Simulation summary

Compound	Symmetry	Case	Method	Remark	max. displacement of host atoms [angstrom]
hexagonal tungsten trioxide (WO3)	P6_3/mcm, no. 193	neutral O-site vacancy (next to 1 W), periodic cell with 24 atoms	r2SCAN	-	0.610
HfPt4S2Se8	P-3m1	neutral Li interstitial, 45-atom cell	r2SCAN+D3(BJ)	-	0.203
orthorhombic AlKRbF5	Pmmm, no. 47	neutral Rb self-interstitial, periodic cell with 32 atoms	r2SCAN	-	0.522
orthorhombic Zn2CdSTe2	C222, no. 21	neutral Cu interstitial, periodic cell with 24 atoms	r2SCAN	-	1.113
rhombohedral YCaTeSe	R3m, no. 160	neutral N interstitial, periodic cell with 28 atoms	r2SCAN	-	0.384
orthorhombic Mg2Li4SiGe	Cmm2, no. 35	neutral F interstitial, periodic cell with 32 atoms	r2SCAN	-	0.707
hexagonal GaFe3Ge2	P6/mmm, no. 191	neutral B interstitial, periodic cell with 36 atoms	r2SCAN	-	0.369
orthorhombic OsPuB4	Cmmm, no. 65	neutral B self-interstitial, periodic cell with 24 atoms	PBEsol	not the ground state	0.666
hexagonal Zn4Mg6Sr	P-6m2, no. 187	neutral Mg self-interstitial, periodic cell with 33 atoms	r2SCAN	-	1.611
tetragonal NpAsS	P4/nmm, no. 129	neutral As self-interstitial, periodic cell with 24 atoms	PBEsol	-	1.860
hexagonal SnInY4C2	P-6m2, no. 187	neutral Sn self-interstitial, periodic cell with 32 atoms	r2SCAN	-	2.107
trigonal Pt3SeS3Te2	P3m1, no. 156	neutral S self-interstitial, periodic cell with 36 atoms	r2SCAN+D3(BJ)	-	0.690
rhombohedral YLa3Ba4Te8	R-3m, no. 166	neutral La self-interstitial, periodic cell with 32 atoms	r2SCAN	-	1.393
BaInVF6	P3m1	neutral Cu interstitial, 27-atom cell	r2SCAN	-	0.849
tetragonal Sn3InAg12	P4/mmm, no. 123	neutral Sn self-interstitial, periodic cell with 32 atoms	r2SCAN	-	1.285
Li2AgInCl6	R3	neutral In interstitial, 30-atom cell	r2SCAN	-	1.142